We ran RPBE//r2SCAN+rVV10 on the etch step (*Si)(*SiH)2SiF + H2O(g) → (*SiH)2SiF(OH) + *SiH (H2O breaking the Si-Si back bond) on Si(110) with a monolayer of H (one on each outermost Si atom) (1.25 nm² supercell) (remark: not checked against measurements) and found that its initial-state adsorption energy Ead (negative for binding) is 0.00 eV and its reaction energy from separated reactants to product is -0.17 eV.

When the etch step (*O)2SiF2 + PF5(g) → (*O)SiF3 + *OPF4 (PF5 breaking the Si-O back bond; once the site has reacted with 1 HF) on SiO2(101) surface in the α-cristobalite phase with a silanol number of 4.9 OH/nm² (single silanols) (1.63 nm² supercell) is calculated with RPBE//r2SCAN+rVV10 (remark: not checked against measurements), the initial-state adsorption energy Ead (negative for binding) is 0.20 eV, the reaction energy from separated reactants to product is 1.51 eV and the ΔE_rxn (separated reactants → product, best site found) is 1.35 eV.